- S2SeSn3 (Immm, orthorhombic): PET-OMat-S (machine-learned potential) formation energy -0.4 eV atom⁻¹
- AlAs3Ga2In3P3 (P31m, trigonal), ordered P31m structure with 33% unlike-atom pairs: GGA-PBE formation energy -0.3 eV atom⁻¹
- ordered Ta0.5Nb0.5Co2 (R-3m, rhombohedral): GGA-PBEsol formation energy -0.2 eV atom⁻¹
- Al8EuFe4 (I4/mmm, tetragonal): PBE+U formation energy -0.3 eV atom⁻¹